Simulation summary

Q: What does rev-vdW-DF2//r2SCAN+rVV10 give for the reaction Al* + PEt3(g) → Al(PEt3)* at a top Al atom (originally bonded to 5 F) on (01-12) surface of α-AlF<sub>3</sub> at its pentacoordinate site (1.92 nm^2 surface supercell) (remark: not checked against measurements)?
A: The reaction energy for uptake of the ligand is -1.79 eV.